{"formula": "underdense amorphous InGaZnO4 of density 5.53 g/cm³", "case": "In atom (bonded to 6 O at 2.11 to 2.62 Å), defect-free, melt-quenched sample 7", "xc": "LAK on r²SCAN geometries", "remark": "such values missed their lab check, which had only other elements; a learned potential made the glass", "QCC C_Q for In-115 [MHz]": -83}